formula, system, functional, remark, core-level Zn 2p3/2 binding-energy shift (relative to the substrate's own line) [eV]
"ZnO(0001) (wurtzite, hydroxylated, 5.6 bridging OH/nm²)", "surface Zn atom (bonded to 3 O, and to N of the adsorbate; 1.2 Å below the adsorbate-free surface's top heavy atom) beside the adsorbed product of the step O-Ga(NMe2)2* + H2O → O-Ga(NMe2)(OH)* + HNMe2 (earlier: Ga(NMe2)3 monomer binds at O-H and loses NMe2 as HNMe2), surface concentration Γ = 0.92 nm⁻²", HSE06 ΔSCF on r2SCAN+rVV10 geometries, "its lab check passed, but had no case like this; the slab has an unscreened polarization field; the slab's own field lowers the top's lines by roughly 0.2 eV against the substrate's; the product may have lower forms", 0.28